First-principles data

[DFT-r2SCAN] orthorhombic InTa3 (space group Cmmm, #65): density = 14.50 g/cm3, avg. NN distance rNN = 2.849 Å, lattice constant a = 3.411 Å, length of lattice vector b = 4.707 Å, length of lattice vector c = 9.382 Å, shortest In nearest-neighbor distance = 2.906 Å
[DFT-r2SCAN] monoclinic AgAuCu3 (space group C2/c, #15): density = 11.79 g/cm3, avg. NN distance rNN = 2.644 Å, lattice constant a = 4.638 Å, length of lattice vector b = 13.66 Å, length of lattice vector c = 4.664 Å, lattice parameter β (conventional cell) = 109.2 degrees
[DFT-r2SCAN] Mg7HgO8 (space group R-3m): density = 5.252 g/cm3, avg. NN distance rNN = 2.122 Å, lattice constant a = 3.009 Å, length of lattice vector c = 60.34 Å, average distance from the Hg site to its 6 nearest neighbors = 2.426 Å
[DFT-r2SCAN] hexagonal PtTiSi (space group P-62m, #189): density = 10.11 g/cm3, avg. NN distance rNN = 2.493 Å, lattice constant a = 6.387 Å, length of lattice vector c = 3.778 Å, shortest Pt nearest-neighbor distance = 2.395 Å
[DFT-r2SCAN] ZrPdNiGa (space group F-43m): density = 8.850 g/cm3, avg. NN distance rNN = 2.708 Å, lattice constant a = 6.255 Å, average distance from the Ga site to its 8 nearest neighbors = 2.708 Å
[DFT-r2SCAN] YLuV2O8 (space group I-4): density = 5.914 g/cm3, avg. NN distance rNN = 1.824 Å, lattice constant a = 4.999 Å, length of lattice vector c = 11.10 Å, average distance from the Lu site to its 8 nearest neighbors = 2.329 Å
[DFT-PBEsol] orthorhombic In2ZnCu3Hf3Mg3 (space group Imm2, #44): density = 8.631 g/cm3, avg. NN distance rNN = 2.772 Å, lattice constant a = 4.623 Å, length of lattice vector b = 13.86 Å, length of lattice vector c = 6.570 Å, average distance between Zn and its 8 nearest neighbours = 2.754 Å
[DFT-r2SCAN] AlPTe3Se (space group P1): density = 4.443 g/cm3, avg. NN distance rNN = 2.390 Å, lattice constant a = 6.172 Å, length of lattice vector b = 6.295 Å, length of lattice vector c = 6.589 Å, average distance from the Te site to its 2 nearest neighbors = 2.562 Å
[DFT-PBEsol] tetragonal Pd2HfSr (space group P4/mmm, #123): density = 9.411 g/cm3, avg. NN distance rNN = 2.911 Å, lattice constant a = 3.385 Å, length of lattice vector c = 7.374 Å, average distance from the Sr site to its 8 nearest neighbors = 3.298 Å
[DFT-r2SCAN] orthorhombic sodium diselenide (NaSe) (space group Immm, #71): density = 3.412 g/cm3, avg. NN distance rNN = 2.800 Å, lattice constant a = 4.304 Å, length of lattice vector b = 5.464 Å, length of lattice vector c = 8.442 Å, average distance from the Na site to its 11 nearest neighbors = 3.244 Å [measured: NaSe (Li2O2 type, P63/mmc): density = 3.35 g/cm³]
[DFT-PBEsol] cubic Cu2TaTi (space group Fm-3m, #225): density = 10.38 g/cm3, avg. NN distance rNN = 2.644 Å, lattice constant a = 6.107 Å, average distance from the Cu site to its 8 nearest neighbors = 2.644 Å
[DFT-r2SCAN] monoclinic Ag4Rb2Fr2Te3Se (space group Cm, #8): density = 5.881 g/cm3, avg. NN distance rNN = 3.071 Å, lattice constant a = 23.12 Å, length of lattice vector b = 4.778 Å, length of lattice vector c = 8.267 Å, lattice parameter β (conventional cell) = 110.9 degrees
[DFT-PBEsol] tetragonal Mn2Ce2SiGe (space group P4mm, #99): density = 7.447 g/cm3, avg. NN distance rNN = 2.528 Å, average distance between Si and its 4 nearest neighbours = 2.363 Å, average distance between Ge and its 4 nearest neighbours = 2.424 Å
[DFT-r2SCAN] orthorhombic ZnZr4Sc (space group Cmmm, #65): density = 6.042 g/cm3, avg. NN distance rNN = 2.976 Å, lattice constant a = 4.650 Å, length of lattice vector b = 14.83 Å, length of lattice vector c = 3.788 Å, average distance from the Zn site to its 12 nearest neighbors = 3.161 Å
[DFT-PBEsol] MgLuYAl (space group F-43m): density = 5.625 g/cm3, avg. NN distance rNN = 3.115 Å, lattice constant a = 7.193 Å, average distance from the Lu site to its 8 nearest neighbors = 3.115 Å
[DFT-r2SCAN] rhombohedral BiLa6Se12 (space group R-3, #148): density = 5.535 g/cm3, avg. NN distance rNN = 2.895 Å, lattice constant a = 12.81 Å, length of lattice vector c = 12.61 Å, average Se-site bond length (first coordination sphere) = 2.936 Å
[DFT-r2SCAN] trigonal Ru9MoNb2 (space group P-3m1, #164): density = 11.49 g/cm3, avg. NN distance rNN = 2.704 Å, lattice constant a = 5.455 Å, length of lattice vector c = 6.681 Å, average distance between Nb and its 12 nearest neighbours = 2.736 Å, average distance between Mo and its 12 nearest neighbours = 2.711 Å
[DFT-r2SCAN] L12 titanium trialuminide, (001) biaxial strain, ε = +1%: density = 3.409 g/cm3, avg. NN distance rNN = 2.803 Å, minimum first-shell coordination distance d_min of Al = 2.803 Å, longest Al–X distance (X = first-shell neighbor) = 2.825 Å, out-of-plane strain normal to (001) = -0.614 % [measured: unstrained TiAl3 (I4/mmm): density = 3.35 g/cm³]
[DFT-r2SCAN] trigonal Hg5PbS2Te4 (space group P3m1, #156): density = 7.314 g/cm3, avg. NN distance rNN = 2.751 Å, lattice constant a = 4.490 Å, length of lattice vector c = 23.21 Å, average distance from the Pb site to its 4 nearest neighbors = 3.140 Å
[DFT-r2SCAN] cubic Bi3In4N (space group P-43m, #215): density = 7.284 g/cm3, avg. NN distance rNN = 2.506 Å, lattice constant a = 6.306 Å, average distance between N and its 4 nearest neighbours = 2.255 Å, average distance between Bi and its 4 nearest neighbours = 2.924 Å
[DFT-r2SCAN] trigonal Cu3YSb2 (space group P-3m1, #164): density = 7.593 g/cm3, avg. NN distance rNN = 2.698 Å, lattice constant a = 4.299 Å, length of lattice vector c = 7.147 Å, average distance from the Sb site to its 3 nearest neighbors = 2.616 Å
[DFT-r2SCAN] hexagonal Ta2Ca4O9 (space group P6_3/m, #176): density = 5.318 g/cm3, avg. NN distance rNN = 2.049 Å, lattice constant a = 5.655 Å, length of lattice vector c = 15.02 Å, average Ca-site bond length (first coordination sphere) = 2.563 Å
[DFT-r2SCAN] hexagonal RbScO2 (space group P6_3/mmc, #194): density = 4.095 g/cm3, avg. NN distance rNN = 2.247 Å, lattice constant a = 3.267 Å, length of lattice vector c = 14.25 Å, average distance from the Rb site to its 2 nearest neighbors = 2.516 Å [measured: a = 3.25, c = 12.79 Å (β, X-ray diffraction)]
[DFT-r2SCAN] tetragonal CuPt2Si (space group P4/mmm, #123): density = 14.58 g/cm3, avg. NN distance rNN = 2.574 Å, lattice constant a = 2.858 Å, length of lattice vector c = 6.715 Å, average distance from the Pt site to its 13 nearest neighbors = 2.729 Å
[DFT-HSE06] tetragonal CdFrI2Cl (space group P4/mmm, #123): density = 5.354 g/cm3, avg. NN distance rNN = 3.074 Å, lattice constant a = 6.045 Å, length of lattice vector c = 5.303 Å, average distance between Cl and its 2 nearest neighbours = 2.652 Å, average distance between I and its 2 nearest neighbours = 3.022 Å
[DFT-r2SCAN] ZnLaPt (space group P4/nmm): density = 10.08 g/cm3, avg. NN distance rNN = 2.836 Å, lattice constant a = 4.220 Å, length of lattice vector c = 7.385 Å, average distance from the Zn site to its 8 nearest neighbors = 2.853 Å
[DFT-r2SCAN] orthorhombic PbSn3Rh2 (space group Fmm2, #42): density = 10.47 g/cm3, avg. NN distance rNN = 2.806 Å, lattice constant a = 5.778 Å, length of lattice vector b = 9.279 Å, length of lattice vector c = 9.100 Å, average distance from the Pb site to its 15 nearest neighbors = 3.274 Å
[DFT-r2SCAN] Mg2CdTeSe2 (space group Cc): density = 4.211 g/cm3, avg. NN distance rNN = 2.622 Å, lattice constant a = 7.539 Å, length of lattice vector b = 13.11 Å, length of lattice vector c = 7.557 Å, lattice parameter β (conventional cell) = 109.4 degrees
[r2SCAN+D3(BJ)] monoclinic ordered Hf0.75Zr0.25S2 (space group Pm, #6): density = 5.384 g/cm3, avg. NN distance rNN = 2.542 Å, lattice constant a = 6.307 Å, length of lattice vector b = 3.642 Å, length of lattice vector c = 12.04 Å, lattice parameter β (conventional cell) = 100.1 degrees
[DFT-PBEsol] tetragonal KP3 (space group I4/mcm, #140): density = 1.890 g/cm3, avg. NN distance rNN = 2.332 Å, lattice constant a = 7.476 Å, length of lattice vector c = 8.302 Å, average P-site bond length (first coordination sphere) = 1.967 Å
[DFT-r2SCAN] tetragonal Sn3S2Se (space group P4/mmm, #123): density = 5.439 g/cm3, avg. NN distance rNN = 2.911 Å, lattice constant a = 4.158 Å, length of lattice vector c = 17.63 Å, average distance from the Sn site to its 6 nearest neighbors = 2.940 Å
[DFT-r2SCAN] K2InBiI6 (space group R-3): density = 4.059 g/cm3, avg. NN distance rNN = 3.221 Å, lattice constant a = 8.754 Å, length of lattice vector c = 21.51 Å, average distance from the K site to its 9 nearest neighbors = 4.057 Å